Simulation summary

When CsInAl2Cl8 (R-3) is calculated with r2SCAN+rVV10, the formation energy is -1.87 eV atom⁻¹.

When CsAgZn2Cl6 (C2/c) is calculated with r2SCAN+rVV10, the formation energy is -1.47 eV atom⁻¹.